According to DFT (PBEsol), the neutral Ga(Sc) defect (14-fold site) in scandium gallium silicide Sc₅Ga₂Si (Fmmm) (32-atom supercell, referenced to the pure elements) (remark: doubtful: it relaxed to a cell whose proportions differ from the given one's by over 8%) has a formation enthalpy of 0.0 eV.
At the PET-OMAD-S (machine-learned potential) level, the neutral Pd(Sn) defect in Pd-Ni-Cu-Sn compound Pd₄NiCuSn₂ (Pmmm) (32-atom supercell, referenced to the pure elements) shows a formation enthalpy of 1.2 eV.
At the HSE06 hybrid DFT level, a neutral P-on-Ga antisite (site 3 of 5) in Ga5AlPSb5 (P1) (24-atom cell, from the pure elements) (remark: doubtful: it includes the strain energy of another functional's geometry) shows a formation enthalpy of 2.3 eV.
At the N12 level, the neutral V(Cd) defect (site 2 of 5) in Cd₅ZnS₅Se (Cm) (36-atom supercell, referenced to the pure elements) (remark: doubtful: it includes the strain energy of another functional's geometry) shows a formation enthalpy of 4.0 eV.